Computed values

[HSE06+D3(BJ)] S_O near the a-HfO2/monolayer MoS2 interface, a-HfO2 side, 0.9 Å from interface 2, site with 3 Hf nearest neighbors (remark: one site in one model; a metastable level; includes a wider rearrangement of the stack; this method missed its lab check; includes rebonding): vertical transition level εv(+1 → 0) above the monolayer MoS2 valence band maximum = 1.71 eV, energy gained by relaxing the defect in charge state 0 from the geometry of charge state +1 = 0.76 eV, ΔQ (+1/0) = 11.3 amu^½ Å